Computed values

r²SCAN run on Hf diffusion along the Σ5 (210)[001] symmetric tilt grain boundary in fcc Rh (remark: this method missed its lab check) finished: activation energy including any defect formation (along [1-20]) = 2.49 eV
PBEsol run on W migration along the hcp Ru (10-12)[1-210] symmetric tilt GB (remark: the same calculation in r2SCAN missed its lab check) finished: activation energy including any defect formation (along [1-210]) = 4.14 eV, activation energy including any defect formation (along [10-1-1]) = 4.48 eV, activation energy in the easiest direction minus the bulk's = -1.42 eV, activation energy in the easiest direction minus the bulk's, plus the segregation energy = -1.66 eV